First-principles data

added chlorine atom in amorphous Ta$_{36}$Si$_{14}$N$_{50}$, in one cell, at the most stable site, with nearby atoms Ta 2.49, Si 2.63, N 2.67, N 2.73, N 2.74, N 2.78, Ta 2.79, N 2.83, N 2.84, Ta 2.84 Å away, without zero-point energy / PBEsol on rescaled r2SCAN geometries (remark: not checked against measurements; the glass itself settled at a site, which makes this unsure; a learned potential made the glass) / solution energy per atom at the energetically most favourable site, relative to Cl$_2$(g): -0.36 eV
gas-phase proton-transfer reaction SiHCl$_3$ + HCl → SiCl$_4$ + H$_2$ / ωB97M-V//ωB97X-D3(BJ) / κ$_{Eck}$ at 100 °C for the highest-lying TS: 2 / κ$_{Eck}$ at 200 °C for the highest-lying TS: 1.5 / κ$_{Eck}$ at 300 °C for the highest-lying TS: 1.3 / κ$_{Eck}$ at 400 °C for the highest-lying TS: 1.2
Cd-substituted m-phase Hf$_{0.5}$Zr$_{0.5}$O$_2$ (P21/c) with a Cd cation fraction of 3.12% and a compensating O-vacancy fraction of 1.56%, cell and ions relaxed to zero stress, single Zr$_{16}$Hf$_{15}$CdO$_{63}$ SQS cell / r2SCAN+rVV10 (remark: not checked against measurements) / short lattice constant of the pseudocubic cell: 5.120 Å / median of the three pseudocubic lattice parameters: 5.207 Å / maximum pseudocubic lattice parameter: 5.290 Å
α-cristobalite SiO$_2$(101) surface with 4.9 single silanol groups per nm², O atom (in a molecule with no bond to the surface; bonded to C; accepting 2 H bonds from O) of intact adsorbed tBuCOOH, surface concentration Γ = 0.61 nm⁻² / r2SCAN ΔSCF on r2SCAN+rVV10 geometries (remark: not checked against measurements) / core-level O 1s binding-energy shift (relative to O bonded to C in gaseous tBuCOOH): 0.17 eV / initial-state part of the O 1s shift (relative to O bonded to C in gaseous tBuCOOH): 1.09 eV / final-state (screening) part of the O 1s shift (relative to O bonded to C in gaseous tBuCOOH): -0.92 eV
amorphous In-Ga mixed oxide with a molar In-to-Ga ratio of 2:1, In atom (bonded to 6 O; to 5 O without the defect; 3.30 Å from the defect) at interstitial H (charge -1; as H on metal; nearest metals In at 1.9 Å, In at 1.9 Å, In at 2.8 Å, In at 3.0 Å and In at 3.3 Å) / r²SCAN (remark: not checked against measurements; a learned potential made the glass; usually not the lowest form at this charge; includes a lasting rearrangement of the glass; without the cell's charged background, about 0.2 eV higher per unit of positive charge; with the core hole its sign may differ) / In 1s binding energy shift in the initial-state approximation, relative to the In mean in the pristine film: -0.36 eV / In 1s binding energy shift in the initial-state approximation, relative to the same atom without the defect: -0.42 eV
pentatitanium trisilicide [P6$_3$/mcm, hexagonal], point defect Ag$_{Ti}$, lowest-energy inequivalent site / PBEsol on r2SCAN geometries (remark: not checked against measurements) / heat of solution of silver (references: bulk Ag and bulk Ti): 1.79 eV
reaction Al(N(CH3)2)(EtCp)* → Al(EtCp)* + N(CH3)2* on Al/Co-terminated CoAl(110) / harmonic transition-state theory on RPBE//rev-vdW-DF2 / log10 k$_{fwd}$ (s⁻¹) at 200 °C: 6.3 / log10 k$_{fwd}$ (s⁻¹) at 300 °C: 7.5 / log10 k$_{fwd}$ (s⁻¹) at 400 °C: 8.4 / log10 k$_b$ (s⁻¹ per site, unit coverages) at 300 °C: 5.1
copper dialuminide [I4/mcm, tetragonal], point defect Cl$_{i}$, most favorable position, Cl 4-fold coordinated by Al, with respect to Cl in gaseous Cl$_2$ / r2SCAN+rVV10 on rescaled r2SCAN geometries (remark: not checked against measurements) / E$_{sol}$ (no ZPE): 1.09 eV / solution energy including r2SCAN zero-point energy: 1.12 eV
clean (110) surface of molybdenum, reaction [C4H9O3P]H* + MoO2Cl2 → [C4H9O3P]MoO2Cl* + HCl at a full inhibitor layer of butylphosphonic acid (bound by BuPO3H2 → PC4H10O3* + ½ H2; 5.9 per nm²), less one molecule per cell,, 1.54 nm² periodic slab model / optB88-vdW//r2SCAN+rVV10 (remark: not checked against measurements; the reference layer relaxed to a lower form) / ΔE$_{rxn}$ (separated reactants → separated products): 0.57 eV
PtCl₂(CO) + SiH₂Cl₂ → Pt(SiH₂Cl)Cl₃(CO) (gas phase, oxidative addition) / ωB97X-D3(BJ) / Hirshfeld partial charge on the Pt atom of the first reactant: 0.41 e / length of the reacting Si–Cl bond in the second reactant: 2.04 Å / Mayer bond order in reactant 2 of the Si–Cl bond involved in the reaction: 1.18 / Hirshfeld charge of the silicon atom in the second reactant: 0.35 e
boron nitride [F-43m, cubic], point defect F$_{N}$, charge state +2 / HSE06 / radial distance R of the 4 nearest B atoms from F: 1.80 Å / F–B stretching force constant for the 4 nearest B neighbors: -5.4 eV/Å²
cassiterite (stannic oxide), point defect Be$_{Sn}$, at the chemical-potential limit giving the lowest formation energy, Δμ(Be) = -4.85 eV, Δμ(Sn) = -3.41 eV (elemental references) / r2SCAN with HSE06 band edges + a polaron self-interaction correction (remark: not checked against measurements) / energy of formation for net charge -1 with the electron chemical potential at the VBM: 6.83 eV
bare W(110), reaction MoCp2H2 → MoH(C5H5)2* + H* (MoCp2H2 = bis(cyclopentadienyl)dihydridomolybdenum) at a full inhibitor layer of bis(dimethylamino)dimethylsilane (bound by SiMe2(NMe2)2 → SiC4H12N* + C2H6N*; 1.3 per nm²), 1.48 nm² cell, gas at 10 Pa / transition-state theory on r2SCAN+rVV10 (remark: not checked against measurements; from a constrained structure, not a true saddle; the inhibitors move aside, over an unknown barrier; the top may be a constrained point on the way into the layer; with estimated vibrations) / log10 of the forward prefactor in s⁻¹ at 250 °C, with the adsorbed state as the initial state: 12.4 / decadic logarithm of the rate coefficient in s⁻¹ for reaction out of the adsorbed state at 250 °C: -6.0
gas-phase dissociative electron attachment e⁻ + Al(SiMe3)Cl → Al(SiMe3)⁻ + Cl / ωB97M-V//ωB97X-D3(BJ) (remark: not checked against measurements) / thermodynamic energy threshold E$_{thr}$ at 0 K: 3.51 eV
perovskite modification of BiAlO$_3$, single-domain R3c phase at 0 K, strain fixed at the stress-free geometry, pseudocubic a ≤ b ≤ c / r2SCAN+rVV10 with PBEsol's Born charges and ε∞ (remark: not checked against measurements; the cell is polar, so this may be a frozen ferroelectric's response) / static dielectric constant along a: 53.8 / ε$_b$(0): 53.8 / static permittivity ε$_c$: 53.8
gas-phase reaction InH2(NMe2) → InH3 + MeN=CH2 / r2SCAN-D4//PBE0-D3(BJ) (remark: not checked against measurements) / ΔH‡ (298 K), one step: 128.4 kJ/mol